crystal & symmetry & theory & calculated bandgap [eV] \\
\hline
ZrAgZn & P$\bar{6}$m2 & optB88-vdW & 0.00 \\
ScGeS & P4/nmm & HSE06 & 0.00 \\